- NaCaBi (#129): the relaxation of a second structure type (r²SCAN) ΔEg^DFT (initial phase → half-Heusler) 0.79 eV, [V(half-Heusler) − V(initial)]/V(initial) 13.4 %
- NaHgAs (#129): the relaxation of a second structure type (r²SCAN) ΔEg^DFT (initial phase → half-Heusler) 0.00 eV, [V(half-Heusler) − V(initial)]/V(initial) -1.1 %
- AcPtBi (P63/mmc): the relaxation of a second structure type (r²SCAN) ΔEg^DFT (initial phase → half-Heusler) 0.00 eV, [V(half-Heusler) − V(initial)]/V(initial) 5.0 %
- MgPtGa (P63/mmc): the relaxation of a second structure type (r²SCAN) ΔEg^DFT (initial phase → half-Heusler) 0.00 eV, [V(half-Heusler) − V(initial)]/V(initial) 14.4 %